{"compound": "HgZnSeTe", "space_group": "R3m", "method": "Stillinger-Weber (force field)", "Hill-averaged shear modulus GH [GPa]": 19.12, "Young's modulus E in the Hill approximation [GPa]": 51.45, "single-crystal elastic constant C11 [GPa]": 77.19, "single-crystal elastic constant C12 [GPa]": 41.52, "single-crystal elastic constant C13 [GPa]": 42.49, "single-crystal elastic constant C33 [GPa]": 94.37}
{"compound": "Bi1 Hf1 Pt1 (110) surface", "space_group": "I4mm, no. 107", "system": "12.1 Å thick film", "method": "r2SCAN meta-GGA", "remark": "doubtful", "density of states within about 0.2 eV of the Fermi energy [states/eV per atom]": 0.495}
{"compound": "LiTlGe", "space_group": "P63mc", "system": "(10-10) surface, 15.6 Å film", "method": "DFT (PBEsol)", "density of states within about 0.2 eV of the Fermi energy [states/eV per atom]": 0.207}
{"compound": "AlInB4N6", "space_group": "Cm", "method": "DFT (PBE)", "density of states within about 0.4 eV of the Fermi energy [states/eV per atom]": 0.130}